- trigonal InAl2P2As(11-20) surface in P3m1, 4.0 Å film: DFT (LDA) (remark: doubtful: it includes the strain energy of another functional's geometry) γ_surf 0.77 J/m2
- L10 NiFe(101) surface, 4.1 Å film: DFT-r2SCAN net magnetic moment μ 1.91 Bohr magnetons per atom
- orthorhombic SrI2 in Pnma: HSE06@PBE computed minimum direct energy gap 4.715 eV
- orthorhombic ordered Zr0.5Ti0.5Si2 in F222: DFT-PBE electronic density of states near the Fermi level (within about 0.4 eV) 0.362 states/eV per atom
- full-Heusler TiRu2Al, Hf atom occupying a Ti lattice site, 1 in 8: DFT-PBEsol (remark: doubtful) electronic density of states near the Fermi level (within about 0.4 eV) 0.729 states/eV per atom
- hexagonal Fe3Sn(0001) surface in P63/mmc, 4.3 Å film: DFT-PBEsol net magnetic moment μ 1.81 Bohr magnetons per atom
- CrTiCN in P4/mmm: DFT-PBE (remark: not the ground state) computed energy gap 0.00 eV
- trigonal SiH in P-3m1: rev-vdW-DF2 computed energy gap 1.98 eV